Calculated properties

monoclinic Co2RhIr in Cm, ε_[010] = -2%, uniaxial by optB86b-vdW -> magnetization M 0.49 μ_B/atom
trigonal AlCuV2 in P3m1 by DFT (r2SCAN) -> volume per atom 13.4 Å³/atom
rhombohedral Co8GeSi7 in R3 by GFN1-xTB (tight binding) -> K0 191 GPa
rhombohedral ZnGePAs in R3m by DFT (PBE) -> formation energy from the elements -0.08 eV atom⁻¹
Sc3In2N5 in R-3m, +1.5% biaxial strain in the (0001) plane, other dimensions held by DFT (PBE) (remark: without LO-TO splitting) -> maximum zone-center phonon frequency (no LO-TO splitting) 581 cm^-1
orthorhombic SnSi2 in Imm2 by rev-vdW-DF2 -> direction-averaged hole mass mh (harmonic mean) 0.129 mₑ
TlInSSe in P4/mmm, +3.6% biaxial strain in the (100) plane by DFT (PBE) -> c 6.059 Å, calculated density 6.747 g/cm³, avg. NN distance rNN 2.960 Å, smallest first-neighbour distance of selenium 2.960 Å, longest center-to-vertex distance in the Se coordination polyhedron 3.029 Å, lattice strain perpendicular to the (100) planes -3.449 %
orthorhombic Zr2MgO5 in Cmcm, (001) in-plane biaxial strain of +0.75% by DFT (PBEsol) -> electron band mass 1.56 mₑ
GaAlN2 in P3m1, +1.6% biaxial strain in the (0001) plane by HSE06@PBE -> calculated direct band gap 3.816 eV
monoclinic Zn2SeTe in P2, (100) in-plane biaxial strain of -1.2% by DFT (PBEsol) -> a 7.183 Å, length of lattice vector b 4.058 Å, c 9.164 Å, calculated density 6.291 g/cm³, avg. NN distance rNN 2.506 Å, smallest first-neighbour distance of tellurium 2.608 Å
Ru3PtPdSi5 in P4mm by DFT (PBE) -> volume per atom 13.4 Å³/atom
K2Te in Fm-3m by DFT (PBEsol) -> calculated direct band gap 2.253 eV
monoclinic Mg3SeTe2 in C2/m by DFT (r2SCAN) -> direction-averaged hole mass mh (harmonic mean) 0.362 mₑ
monoclinic Cu2AgGe in Pm, ε_[010] = -1.5%, uniaxial by DFT (r2SCAN) -> near-Fermi-level density of states (DOS, window half-width ≈ 0.2 eV) 0.256 states/eV per atom, axial stress under uniaxial loading (tensile positive) -1.011 GPa
1T-platinum ditelluride by rev-vdW-DF2 -> calculated density 9.951 g/cm³, avg. NN distance rNN 2.721 Å, a 4.073 Å, c 5.230 Å, average distance from the Te site to its 3 nearest neighbors 2.721 Å [experimental value: density = 9.8 g/cm³ (CdI2 type, single crystal, slightly Pt-deficient, trace S, hydrostatic weighing), a = 4.01, c = 5.2 Å (CdI2 type (C6))]
trigonal NiRu6Mo3 in P3m1, ε_[1-100] = +0.5%, uniaxial by PET-OMat-S (machine-learned potential) -> volume per atom 14.2 Å³/atom
rhombohedral AlGaIn2Sb4 in R3m by PBE+D3(BJ) -> formation energy from the elements -0.07 eV atom⁻¹
AgNiAl2 in P-6m2 by DFT (r2SCAN) -> average vF 7.317 10⁵ m/s
tetragonal Ba122 in I4/mmm, ε_[001] = -0.8%, uniaxial by DFT (PBE) -> near-Fermi-level density of states (DOS, window half-width ≈ 0.2 eV) 0.685 states/eV per atom, total energy per atom referenced to zero strain 0.187 meV per atom, axial stress under uniaxial loading (tensile positive) -0.427 GPa
monoclinic TaSbO5 in Pm, (100) in-plane biaxial strain of +0.8% by DFT (PBE) -> calculated direct band gap 1.938 eV
hexagonal W6BaO18 in P6mm by DFT (PBE) -> near-Fermi-level density of states (DOS, window half-width ≈ 0.4 eV) 0.162 states/eV per atom
rhombohedral Li2SbVO6 in R-3 by DFT (PBEsol) -> volume per atom 9.8 Å³/atom
rhombohedral CuSbSe2 (copper antimony diselenide) in R3m by DFT (PBE) -> volume per atom 26.5 Å³/atom
GaPb in P63/mmc by DFT (PBEsol) -> near-Fermi-level density of states (DOS, window half-width ≈ 0.2 eV) 0.401 states/eV per atom, average vF 10.19 10⁵ m/s, free-carrier plasma energy averaged over all directions 7.510 eV, Drude plasma frequency for light polarized in the basal plane 7.505 eV, Drude ħω_p (c-axis component) 7.522 eV, bulk resistivity × MFP, directional mean 11.28 10⁻¹⁶ Ω m²
hexagonal LiCs5S3 in P-62m, at p = 2 GPa by DFT (PBE) -> a 8.827 Å, c 4.833 Å, calculated density 3.909 g/cm³, avg. NN distance rNN 2.937 Å, S-site bond distance averaged over the first neighbor shell 2.380 Å
xanthoconite silver thioarsenite, ε_[001] = -1%, uniaxial by DFT (LDA) -> direction-averaged hole mass mh (harmonic mean) 0.856 mₑ
pyrite-type CdSe2 in Pa-3 by DFT (PBE) -> formation energy from the elements -0.33 eV atom⁻¹
monoclinic Pb6SSe5 in P2/m by DFT (PBE) (remark: doubtful) -> electron band mass 0.14 mₑ
trigonal Sc2Ge2Te5 in P-3m1, ε_[1-100] = -0.5%, uniaxial by PBEsol0 -> calculated band gap Eg 1.62 eV
CrVCl6, nanosheet by DFT (PBEsol) (remark: doubtful: the cells may differ in a second way, such as a distortion that only some of them made, so their differences needn't come from the stated change) -> avg. NN distance rNN 2.329 Å, geometric thickness (center to center of the outermost atoms) 2.665 Å, smallest first-neighbour distance of chlorine 2.326 Å, longest center-to-vertex distance in the Cl coordination polyhedron 2.350 Å
orthorhombic tridymite (silica) in C2221, ε_[100] = +1%, uniaxial by DFT (PBEsol) (remark: doubtful) -> direction-averaged hole mass mh (harmonic mean) 2.223 mₑ
rhombohedral Ge3Ga2Te6 in R3m by DFT (LDA) -> volume per atom 26.0 Å³/atom